Computed values

(001)-oriented orthorhombic ZrGd2O5 surface (space group No. 63), outermost layer Gd, subsurface O by r²SCAN -> empty surface state depth below EC 1.13 eV, mean in-plane tensile surface stress 1.0 N/m
BeSnAsP (space group I212121), (001) surface, ending in half a plane of As over BeSn by r²SCAN -> empty surface state depth below EC 0.55 eV, mean in-plane tensile surface stress 1.1 N/m
(010)-oriented monoclinic CuLa4O7 surface (space group No. 12), outermost layer CuLa4O7, subsurface CuLa4O7 by r²SCAN -> empty surface state depth below EC 0.20 eV, mean in-plane tensile surface stress 1.1 N/m
(110)-oriented wurtzite-derived Mg2PN3 surface, outermost layer N, subsurface MgPN by r²SCAN -> empty surface state depth below EC 1.03 eV, mean in-plane tensile surface stress -1.4 N/m